Computed values

## Ru (0001), bare, reaction RuO4 → RuO3* + O* at a full inhibitor layer of ethanol (bound by EtOH → C2H5O* + ½ H2; 5.7 per nm²), 10 Pa gas pressure, 1.57 nm² cell
transition-state theory on optB88-vdW//r2SCAN+rVV10 results
remark: not checked against measurements; a higher saddle may lie on the way; from a constrained structure, not a true saddle; its electronic state is in doubt; the adsorbed precursor is ionized, so this holds only at about one per cell; the inhibitors move aside, over an unknown barrier; with estimated vibrations
log10 of the net rate per site in s⁻¹ at 150 °C, ignoring competing reactions: 4.3
log10 of the net rate per site in s⁻¹ at 250 °C, ignoring competing reactions: 4.3
log10 of the net rate per site in s⁻¹ at 350 °C, ignoring competing reactions: 4.2

## Cu (111), bare, reaction C8H17S* → C8H17* + S* at a full inhibitor layer of 1-octanethiol (bound by OctSH → C8H17S* + ½ H2; 6.1 per nm²), 1.48 nm² supercell
transition-state theory on rev-vdW-DF2//r2SCAN+rVV10 results
remark: r2SCAN+rVV10 missed its lab check on layers' densities and losses; the product can fall back, so it assumes a further step that takes 1 s; the products may lie far above their lowest places
log10 of the net rate per site in s⁻¹ at 150 °C, ignoring competing reactions: -15.7
log10 of the net rate per site in s⁻¹ at 250 °C, ignoring competing reactions: -12.7
log10 of the net rate per site in s⁻¹ at 350 °C, ignoring competing reactions: -10.7
log10 of the net rate per site in s⁻¹ at 450 °C, ignoring competing reactions: -9.2